Computed values

rhombohedral titanium tungsten carbide Ti₇WC₄ (R3m, #160), point defect Cᵢ[0], 24 atoms per supercell, pure elements as reference
functional: optB88-vdW
remark: doubtful: it includes the strain energy of another functional's geometry
formation enthalpy: -2.28 eV

trigonal NbSi₂C₃ (P3m1, #156), point defect V_Si[0] (site 2 of 2), 24 atoms per supercell, pure elements as reference
functional: revPBE
remark: doubtful: it includes the strain energy of another functional's geometry
formation enthalpy: 4.77 eV

Li3PS4 (I-42m), neutral Li vacancy (site 2 of 2), 32-atom cell, from the pure elements
functional: r2SCAN
formation enthalpy: 3.91 eV

orthorhombic ordered Sn₀.₂₅Ge₀.₅Si₀.₂₅O₂ (Cmm2, #35), point defect Sn_Ge[0] (site 1 of 2), 24 atoms per supercell, pure elements as reference
functional: PBE
formation enthalpy: 0.43 eV

trigonal ordered W₀.₅Mo₀.₅STe (P3m1, #156), point defect W_Mo[0], 24 atoms per supercell, pure elements as reference
functional: MACE-MPA-0+D3(BJ) (machine-learned potential)
formation enthalpy: 0.33 eV

monoclinic indium gallium aluminum arsenide InGaAl₄As₆ (P2, #3), point defect Inᵢ[0], 24 atoms per supercell, pure elements as reference
functional: PBEsol
remark: doubtful
formation enthalpy: 2.87 eV

cubic ordered KI₀.₇₅Cl₀.₂₅ (Pm3̄m, #221), point defect V_Cl[0], 32 atoms per supercell, pure elements as reference
functional: RPBE
remark: doubtful: it includes the strain energy of another functional's geometry
formation enthalpy: 5.35 eV

trigonal LiNbO₃, point defect V_Nb[0], 40 atoms per supercell, pure elements as reference
functional: PBEsol
formation enthalpy: 17.53 eV

tetragonal TiTaCo₆ intermetallic (P4/mmm, #123), point defect Hᵢ[0], 32 atoms per supercell, pure elements as reference
functional: LDA
formation enthalpy: -0.78 eV

monoclinic ordered GaP₀.₆As₀.₂Sb₀.₂ (Cm, #8), point defect V_P[0] (site 2 of 3), 30 atoms per supercell, pure elements as reference
functional: PBEsol
remark: doubtful
formation enthalpy: 3.26 eV

monoclinic platinum palladium silicide PtPd₅Si₃ (Cm, #8), point defect Si_Pd[0] (site 2 of 3), 27 atoms per supercell, pure elements as reference
functional: RPBE
remark: doubtful: it includes the strain energy of another functional's geometry
formation enthalpy: 2.63 eV

monoclinic ordered Si₂.₅Ge₀.₅C₂ (Cm, #8), point defect V_C[0] (site 1 of 4), 30 atoms per supercell, pure elements as reference
functional: vdW-DF2
remark: doubtful: it includes the strain energy of another functional's geometry
formation enthalpy: 2.92 eV